[r²SCAN] amorphous indium zinc oxide with an atomic In:Zn ratio of 2:1, Zn atom (bonded to 4 O; 3.61 Å from the defect) at an O vacancy with one H 3.7 Å away (charge -1; as H on metal; the missing O was bonded to 1 In and 2 Zn; the metals nearest to the vacant site are Zn at 1.7 Å, In at 1.8 Å, Zn at 1.8 Å, Zn at 3.0 Å and In at 3.4 Å) (remark: such values missed their lab check; a learned potential made the glass; it may ionize in a larger cell; metals trap two of the electrons, and in HSE06 such forms are almost never as stable as charge +1): ⁶⁷Zn C_Q = 13.8 MHz, quadrupole asymmetry parameter η = 0.60
[r²SCAN] amorphous 1:3:6 indium-gallium-zinc oxide, Zn atom (neighbours O at 1.92, 2.09 and 2.15 Å; H at 1.62 Å; nearest metal Ga at 2.85 Å; 1.62 Å from the defect) at an O vacancy holding one H (charge -1; as H on metal; the missing O was bonded to 3 In and 1 Zn; nearest metals In at 2.1 Å, Zn at 2.3 Å, In at 2.4 Å, In at 2.4 Å and In at 3.1 Å) (remark: not checked against measurements; a learned potential made the glass; it may ionize in a larger cell; metals trap two of the electrons, and in HSE06 such forms are almost never as stable as charge +1; without the cell's charged background, about 0.2 eV higher per unit of positive charge; with the core hole its sign may differ): Zn 1s BE shift (initial state only) vs. mean Zn BE of the defect-free film = 0.69 eV, initial-state zinc 1s core-electron binding energy minus that of the same atom without the defect = 0.48 eV
[HSE06 on r2SCAN geometries] amorphous In-Ga oxide (In:Ga = 2:1), O atom (bonded to 2 In and 1 Ga; 3.71 Å from the defect) at an O vacancy (charge 0; the missing O was bonded to 2 In and 1 Ga; nearest metals In at 1.9 Å, In at 2.1 Å, Ga at 2.2 Å, In at 3.6 Å and In at 3.6 Å) (remark: such values missed their lab check; a learned potential made the glass; it may ionize in a larger cell): ¹⁷O C_Q = 4.44 MHz
[LC-ωPBE-D3(BJ)/SMD//B3LYP-D4] water-induced Si–O bond scission in aqueous Si(OH)F2-OSiH3 (a molecular model of SiO2), 4 further explicit waters, in pure water, associative path (remark: this method missed its lab check; in ωB97M-V/SMD it lies below a neighboring minimum, so is no barrier from that side): free energy of the Si–O bond-breaking transition state TS4 relative to the isolated reactants at 25 °C = 43.6 kJ/mol
[CCSD(T)//ωB97X-D3(BJ)] gaseous ZnH(OSiMe3), name: hydrido(trimethylsiloxo)zinc (remark: not checked against measurements): IE_v = 9.91 eV, adiabatic ionization energy (AIE) = 8.96 eV, electron affinity (adiabatic) = 0.01 eV, first VDE of the corresponding monoanion = 1.24 eV
[DD-PBE0] H_i in a-In-Ga-Zn-O (In:Ga:Zn = 2:1:1), 171-atom sample no. 5, Fermi level at the conduction band minimum, against ½H2 (remark: a learned potential made the glass; the activation energy is too high, to judge by measurements): formation energy of the most stable site plus percolation barrier for migration, charge +1 = 0.51 eV
[PBEsol on HSE06 geometries] Si, Bi–vacancy pair (E center) (Bi_Si–V_Si), charge 0, spin 1/2, about Cs symmetry, nucleus: Si with 3 Si at 2.34 to 2.35 Å and 1 Bi at 2.71 Å, 4.52 Å from the atom with the most spin, mean of 2 alike (remark: the ground state is unsure; may be spin-contaminated; the isotropic part lacks core polarization): ²⁹Si Fermi contact term = -21.3 MHz, anisotropic HF interaction constant b for ²⁹Si (defined by A∥ = a + 2b) = -6.00 MHz
[rev-vdW-DF2] reaction Ti(N(CH3)2)2Cl2* → Ti(N(CH3)2)2Cl* + Cl* on Si/Ti-terminated Ti5Si3(0001) (remark: the program warned about an electronic state; the barrier may be far too high, as the path may not begin at the reactant's lowest pose; it probably has a faster way to split): d(Ti–Cl) at the transition state for the bond being cleaved = 3.01 Å, rigid-slab imaginary frequency at the first-order saddle point, given as a positive number = 69 cm-1, net Bader charge on the adsorbate in the activated complex = -0.71 e, change in forward activation energy on including zero-point energy = -0.06 eV